Simulation summary

Formula & Symmetry & System & Method & Remark & Result \\
\hline
Cl6 Ir1 Li2 & R$\bar{3}$, rhombohedral & two-dimensional (2D) nanosheet, layer count 1 & DFT (r2SCAN) & - & density of states within about 0.2 eV of the Fermi level 0.422 states/eV per atom; spin polarisation near the Fermi level -90.76 %; largest spin moment on one atom 0.599 μB \\
Al1 Cu1 Ni2 & I4/mmm, tetragonal & (100) surface, film 9.3 angstroms in thickness & hybrid DFT (HSE06) & - & density of states within about 0.2 eV of the Fermi level 0.252 states/eV per atom \\
YScSb2 & Pmmn & - & DFT (LDA) & - & density of states within about 0.2 eV of the Fermi level 0.152 states/eV per atom \\
Pt3Pd2Zn4 & P-3m1 & (11-20) surface, 4.3 Å film & OFR2 & - & density of states within about 0.2 eV of the Fermi level 0.415 states/eV per atom \\
C1 Nb1 Ta3 & C2/m, monoclinic & (110) surface, film 9.4 angstroms in thickness & HSE12s & - & density of states within about 0.2 eV of the Fermi level 0.700 states/eV per atom \\
CrIrNi & P21/m & (010) surface, 6.2 Å film & vdW-DF-cx & - & density of states within about 0.2 eV of the Fermi level 1.234 states/eV per atom \\
Al1 Fe5 Si4 & P4/mmm, tetragonal & (101) surface, film 10.8 angstroms in thickness & DFT (LDA) & - & density of states within about 0.2 eV of the Fermi level 0.544 states/eV per atom; spin polarisation near the Fermi level -11.75 %; largest spin moment on one atom 2.280 μB \\
C4 Nb3 W1 & R$\bar{3}$m, rhombohedral & (11$\bar{2}$0) surface, film 6.3 angstroms in thickness & hybrid DFT (HSE06) & doubtful & density of states within about 0.2 eV of the Fermi level 0.337 states/eV per atom \\
LaMn2SiN & Cmcm & (100) surface, 3.8 Å film & hybrid DFT (HSE06) & not the ground state & density of states within about 0.2 eV of the Fermi level 0.400 states/eV per atom; largest spin moment on one atom 3.187 μB \\
Al5 Co1 Cu4 & C2/m, monoclinic & (100) surface, film 10.0 angstroms in thickness & hybrid DFT (HSE06) & doubtful & density of states within about 0.2 eV of the Fermi level 0.324 states/eV per atom \\
Nb1 Si1 Ti1 & P$\bar{6}$2m, hexagonal & - & HISS+SOC & - & density of states within about 0.2 eV of the Fermi level 0.404 states/eV per atom \\
Co1 Fe2 Ni1 Pt2 & P4mm, tetragonal & (110) surface, film 3.7 angstroms in thickness & mTASK & - & density of states within about 0.2 eV of the Fermi level 0.656 states/eV per atom; spin polarisation near the Fermi level -61.16 %; largest spin moment on one atom 3.604 μB \\
Hf6 Pt1 Te2 & P$\bar{6}$2m, hexagonal & (10$\bar{1}$0) surface, film 13.2 angstroms in thickness & DFT-PBEsol & - & density of states within about 0.2 eV of the Fermi level 0.910 states/eV per atom \\
Tm & - & thin (001)-oriented layer, thickness of about 8 Å, with substitution of the outermost Tm by Zr & DFT-PBEsol & doubtful & density of states within about 0.2 eV of the Fermi level 4.111 states/eV per atom; spin polarisation near the Fermi level -28.18 % \\
Au1 Ge1 Hf4 N2 & P$\bar{6}$m2, hexagonal & (11$\bar{2}$0) surface, film 8.0 angstroms in thickness & DFT (LDA) & - & density of states within about 0.2 eV of the Fermi level 0.538 states/eV per atom \\
N1 Sn1 Ti2 & R3m, rhombohedral & (11$\bar{2}$0) surface, film 6.1 angstroms in thickness & hybrid DFT (HSE06) & - & density of states within about 0.2 eV of the Fermi level 0.380 states/eV per atom \\
Co1 Fe6 & - & thin (11$\bar{2}$0)-oriented layer, film thickness ~10 Å, {321}-oriented with respect to the parent cubic axes, Al in place of the outermost Fe & DFT-PBEsol & - & density of states within about 0.2 eV of the Fermi level 0.831 states/eV per atom; spin polarisation near the Fermi level -6.46 %; largest spin moment on one atom 2.469 μB \\
Ga2 Ti2 Y1 & I4/mmm, tetragonal & (100) surface, film 8.0 angstroms in thickness & HISS & - & density of states within about 0.2 eV of the Fermi level 0.387 states/eV per atom; spin polarisation near the Fermi level -34.02 %; largest spin moment on one atom 1.584 μB \\
Ag1 Al3 Y4 & P4/mmm, tetragonal & (110) surface, film 5.0 angstroms in thickness & DFT-PBEsol & - & density of states within about 0.2 eV of the Fermi level 0.984 states/eV per atom \\
Pd2 Sr1 Zr1 & P4/mmm, tetragonal & (110) surface, film 4.8 angstroms in thickness & mBEEF & doubtful & density of states within about 0.2 eV of the Fermi level 0.707 states/eV per atom \\
Cu1 Nb1 Pt1 & P$\bar{6}$m2, hexagonal & - & r2SCAN+SOC & - & density of states within about 0.2 eV of the Fermi level 0.630 states/eV per atom; mean Fermi velocity 5.194 10⁵ m/s \\
L21 MnCu$_{2}$In & - & (110) surface, film 4.3 angstroms in thickness & DFT-PBEsol & - & density of states within about 0.2 eV of the Fermi level 0.619 states/eV per atom; spin polarisation near the Fermi level -16.85 %; largest spin moment on one atom 3.819 μB \\
Au3Cu2 & I4/mmm & (110) surface, 4.0 Å film & DFT (r2SCAN) & doubtful & density of states within about 0.2 eV of the Fermi level 0.293 states/eV per atom \\
Ag5 Pt1 & P$\bar{6}$2m, hexagonal & (10$\bar{1}$0) surface, film 8.5 angstroms in thickness & DFT (LDA) & - & density of states within about 0.2 eV of the Fermi level 0.310 states/eV per atom \\